| Compound | Symmetry | System | Theory | Remark | ΔHf [eV per atom] |
|---|---|---|---|---|---|
| BeAg2SnSe4 | I-4 | - | DFT-HSE06 | doubtful: it includes the strain energy of another functional's geometry | -0.48 |
| BaPtPdIn2 | P4/nmm | - | PET-MAD-S 1.6 (machine-learned potential) | - | -0.77 |
| Sr2NbSbO7 | Cm | - | LAK | doubtful: it includes the strain energy of another functional's geometry | -2.77 |
| ordered W0.5Mo0.5Si0.5Ge1.5 | Cm | - | DFT-HSE06 | doubtful: it includes the strain energy of another functional's geometry | -0.14 |
| ordered Ti4InN2Se0.5S0.5 | Imm2 | - | BEEF-vdW | doubtful: it includes the strain energy of another functional's geometry | -1.21 |
| PbSi2Ge2O9 | Ama2 | - | DFT-r2SCAN | - | -2.23 |
| Sc5GaN6 | C2/m | - | vdW-DF3-opt2 | doubtful: it includes the strain energy of another functional's geometry | -1.80 |
| Ba2InGaO5 | Ima2 | - | rMS-RPBEl | doubtful: it includes the strain energy of another functional's geometry | -2.08 |
| Ga2TeSe | P3m1 | sheet, 1 layer | MS2 | doubtful: it includes the strain energy of another functional's geometry | -0.43 |
| MgCu2SiSSe3 | Cm | - | DFT-HSE06 | - | -0.73 |
| Sr3Pd2Sn3 | C2/m | - | DFT-HSE06 | doubtful: it includes the strain energy of another functional's geometry | -0.76 |
| K3Ag3Sb2 | R-3m | - | DFT (LDA) | - | -0.33 |
| Sc2SbBi | P6_3/mmc | - | DFT-r2SCAN | - | -1.01 |
| Co4NiCu | P3m1 | - | r2SCAN+rVV10 | - | 0.01 |
| Pd5Ge | C2/m | - | r2SCAN+SOC | doubtful: it includes the strain energy of another functional's geometry | -0.31 |
| NiTeS2 | R-3m | - | DFT-HSE06 | doubtful: it includes the strain energy of another functional's geometry | -0.07 |